First-principles data

Formula; Symmetry; Method; Formation energy from the elements [eV/atom]
Be₂CoW; No. 99; r2SCAN; -0.04